Simulation summary

compound  symmetry  system  method  remark  result
CaC2-type BaO2  -  -  r²SCAN  -  shear modulus 40 GPa; Young's modulus 102 GPa
Ca2 Cd1 P2  Cmc21  start: r²SCAN, carriers: electrons  G₀W₀@r2SCAN, with spin-orbit coupling where it matters, at 300 K  -  density-of-states mass of the electrons by G0W0 0.20 mₑ
Ti3GeN2  P63/mmc  -  r²SCAN  -  resistivity at 300 K of a square wire 8 nm wide in r2SCAN, with any correction for spin-orbit coupling 55.1 μΩ cm; Drude lifetime of the electrons at 300 K 8.79 fs; phonon-limited resistivity at 77 K by Ziman's formula in r2SCAN, with any correction for spin-orbit coupling 3.46 μΩ cm; plasma energy in r2SCAN 3.62 eV; rise of the phonon-limited resistivity with temperature at 300 K in r2SCAN, with any correction for spin-orbit coupling 0.437 % per K; ratio of the highest to the lowest resistivity by direction in r2SCAN, with any correction for spin-orbit coupling 1.18
Ba3 Hf2 O7  I4/mmm  -  HSE06  -  calculated least direct gap 5.29 eV; calculated band gap with spin-orbit coupling 5.17 eV
MgZn4Te5  P3m1  gap: HSE06, wavelength: 589, thickness: 500  r2SCAN with independent particles and HSE06's gap  -  spread of the onset of absorption between polarisations 0.10 eV; absorption coefficient at 589 nm 0.00 per μm; limiting solar efficiency of a film 500 nm thick 16.4 %; electronic permittivity by independent particles 6.83
Mo1 O12 Sc6  R-3  -  Boltzmann equation in r2SCAN  -  share of the lattice thermal conductivity that is tunnelling between modes at 300 K by the Boltzmann equation in r2SCAN 19.16 %; ratio of the best direction's lattice thermal conductivity to the worst's at 300 K by the Boltzmann equation in r2SCAN 1.34; lattice thermal conductivity in its worst direction at 300 K by the Boltzmann equation in r2SCAN 4.32 W/(m K); mean width of the phonons, as a share of their frequency, in r2SCAN at 300 K 3.4 %; mean lattice thermal conductivity at 300 K by the Boltzmann equation in r2SCAN 4.80 W/(m K)
Be1 Sb2 Si1  I-42d  -  r2SCAN+rVV10  -  calculated band gap 0.58 eV
Al1 Fe3 Ga1  R-3m  -  r²SCAN  -  largest atomic moment 2.38 μB; magnetisation 1.10 T; size of the spin polarisation at Fermi level 22 %; lead of parallel spins over the best other order 8 meV per magnetic atom
(130) C2 Co1 Ta4 surface  Cmcm  -  r²SCAN  -  work function 4.42 eV
Ir3 Sc5  P63/mcm  -  Eliashberg theory (on r2SCAN's linear response, with PBEsol's spin-orbit correction)  -  Sommerfeld coefficient γ in r2SCAN, with any correction for spin-orbit coupling 18.17 mJ/(mol K²); superconducting temperature by anisotropic Eliashberg theory in r2SCAN, with any correction for spin-orbit coupling 0.9 K; electron-phonon coupling λ 0.54; superconducting temperature by isotropic Eliashberg theory in r2SCAN, with any correction for spin-orbit coupling 0.9 K; London penetration depth without defects in r2SCAN, with any correction for spin-orbit coupling 136 nm; coherence length without defects in r2SCAN, with any correction for spin-orbit coupling 184 nm
Cs2 Ge3 O9 Sn1  P63/m  -  HSE06  -  calculated least direct gap 4.88 eV; calculated band gap with spin-orbit coupling 4.70 eV
ordered CdTe0.25Se0.75  P-43m  carriers: electrons  PBEsol, with the gap widened to HSE06's  -  electronic permittivity with the gap widened to HSE06's 6.4; static permittivity with the gap widened to HSE06's 9.8
HgIn2Te2  R-3m  -  G0W0 with spin-orbit coupling  -  calculated band gap 0.78 eV
C3 S1 Ti4  P63/mmc  -  r²SCAN  -  density 4.77 g/cm³; energy above competing phases 11 meV/atom; cohesive energy 6.76 eV/atom; states at Fermi level 0.20 per eV per atom
Al4 Ca1 Mg8  I4/mmm  -  r²SCAN  -  magnetic moment 0.00 μB/atom
La1 Pa1 Te4  R-3m  -  HSE06, on the structure from r2SCANh, of the electrons alone, at long wavelengths  -  refractive index in HSE06 3.391; birefringence in HSE06 0.116
(001) Au1 Nb3 Zn1 surface  I4mm  -  r²SCAN  -  surface energy 1.53 J/m2
N1 Ti2 Zr1  P63/mmc  -  r2SCAN, from the Fermi surface  -  mean plasma frequency 3.42 eV
La2GdO3  Immm  -  r²SCAN  -  magnetic moment 0.00 μB/atom
Ag1 Al1 Te2  I-42d  temperature: 300, grain: 20, mass of: Ag, mass: 63.5  Boltzmann equation in r2SCAN, with Ag's mass set to 63.5  -  mean lattice thermal conductivity at 300 K by the Boltzmann equation in r2SCAN, with one element's mass changed 2.36 W/(m K); lattice thermal conductivity in its best direction at 300 K by the Boltzmann equation in r2SCAN, with one element's mass changed 2.46 W/(m K); lattice thermal conductivity in its worst direction at 300 K by the Boltzmann equation in r2SCAN, with one element's mass changed 2.18 W/(m K); ratio of the best direction's lattice thermal conductivity to the worst's at 300 K by the Boltzmann equation in r2SCAN, with one element's mass changed 1.13; mean lattice thermal conductivity with one isotope of each element at 300 K by the Boltzmann equation in r2SCAN, with one element's mass changed 2.38 W/(m K); mean width of the phonons, as a share of their frequency, at 300 K by the Boltzmann equation in r2SCAN, with one element's mass changed 2.10 %
defect chalcopyrite HgIn2Te4  I-4  -  derived from AMSET without the carriers' screening of phonons (r2SCAN's bands fitted to HSE06's, with spin-orbit coupling), and from the phonons' Boltzmann equation (r2SCAN+rVV10)  -  peak figure of merit with electrons at 300 K for the calculated lattice 0.067
TaW7  P4/mmm  (112) surface  r2SCAN+rVV10  -  work function 4.90 eV
H6 Mn1 Sc2  Fm-3m  temperature: 300, mass of: H, mass: 16.0  Boltzmann equation in r2SCAN, with H's mass set to 16  without scattering by electrons or spins; metallic, and in good metals electrons carry most of the heat; the lattice part leaves out scattering by electrons, so may be too high  mean lattice thermal conductivity at 300 K by the Boltzmann equation in r2SCAN, with one element's mass changed 3.54 W/(m K); lattice thermal conductivity in its best direction at 300 K by the Boltzmann equation in r2SCAN, with one element's mass changed 3.54 W/(m K); lattice thermal conductivity in its worst direction at 300 K by the Boltzmann equation in r2SCAN, with one element's mass changed 3.54 W/(m K); ratio of the best direction's lattice thermal conductivity to the worst's at 300 K by the Boltzmann equation in r2SCAN, with one element's mass changed 1.00; mean lattice thermal conductivity with one isotope of each element at 300 K by the Boltzmann equation in r2SCAN, with one element's mass changed 3.55 W/(m K); lattice thermal conductivity along a at 300 K by the Boltzmann equation in r2SCAN, with one element's mass changed 3.54 W/(m K)
Cu1 Ge4 Hf2  Cmcm  -  r²SCAN  -  density 10.03 g/cm³; energy above competing phases -7 meV/atom; cohesive energy 5.04 eV/atom; states at Fermi level 0.26 per eV per atom